Au-Ag-In compound Au3Ag3In2 in No. 3, neutral indium vacancy (V_In), 32-atom supercell, referenced to the pure elements by r²SCAN+D3(BJ) (remark: doubtful: it includes the strain energy of another functional's geometry) → energy of formation 0.5 eV
Mg2AlTaO6 in Fm-3m by r²SCAN (remark: doubtful: it includes the strain energy of another functional's geometry) → formation energy -2.7 eV atom⁻¹
Ga2NAs in No. 115, neutral antisite gallium on the arsenic sublattice (Ga_As), 32-atom supercell, referenced to the pure elements by PET-OMat-S+D3(BJ) (machine-learned potential) → energy of formation 1.0 eV
YNiO3 (yttrium nickel oxide) in No. 62 by HSE → magnetization M 0.2 μB/atom
Cu-Au compound CuAu3 in No. 221 by GGA-PBEsol → average band velocity magnitude at EF 8.959 10⁵ m/s
Ti-Au compound TiAu4 in No. 87, (110) surface plane, 4.5 Å thick film by WC → near-Fermi-level density of states (DOS, window half-width ≈ 0.2 eV) 0.756 states/eV per atom
ZnAl2O4 spinel in Fd-3m by PBE0@PBE → calculated largest energy gap near the Fermi level 6.706 eV, calculated E_gap (HOMO-LUMO) 6.706 eV
ordered Sn1.5Ge1.5N4 in No. 174 by revPBE (remark: doubtful) → harmonic mean of the directional hole effective masses 2.284 m0
GaInO3 in Cm by GGA-PBE → density 6.092 g/cc, nearest-neighbor distance averaged over all atoms 1.963 angstrom, a-axis lattice constant 12.89 angstrom, lattice parameter b 3.272 angstrom, lattice parameter c 6.133 angstrom, conventional unit-cell parameter β 101.3 degrees
RbC2N3 in Pbcm, (010) surface, 9.8 Å film by PET-MAD-S 1.6 (machine-learned potential) → γ_surf 0.1 J m⁻²
Mo3ReS5TeSe2 in Pm by r²SCAN (remark: doubtful: it includes the strain energy of another functional's geometry) → energy relative to the composition-weighted average of Mo3ReS5Se3 and Mo3ReS5Te3 in their Pm forms 2.573 meV per atom
MgGeP2 in No. 33, (010) surface plane, 16.3 Å thick film by PBE+D3(BJ) → electron affinity χ 3.8 eV
Ta2VN3 (tantalum vanadium nitride) in No. 143, titanium on the tantalum site (Ti_Ta) (site 2 of 4), 25% Ti-doped by GGA-PBE → near-Fermi-level density of states (DOS, window half-width ≈ 0.4 eV) 0.183 states/eV per atom
Ag9InSnSb (silver indium tin antimonide) in No. 99, neutral silver vacancy (V_Ag) (next to 8 Ag, 2 In and 2 Sn), 24-atom supercell, referenced to the pure elements by LDA (remark: doubtful: it includes the strain energy of another functional's geometry) → energy of formation 0.8 eV
AlIn3P2O10 in No. 1 by SevenNet-l3i5+D3(BJ) (machine-learned potential) → ΘD (elastic) 402.8 K
Fe-Ni compound Fe5Ni in No. 65, (100) surface plane, 6.0 Å thick film by GGA-PBE → near-Fermi-level density of states (DOS, window half-width ≈ 0.2 eV) 1.033 states/eV per atom, spin polarization near the Fermi level -60.66 %, highest spin moment of any atom 2.837 μB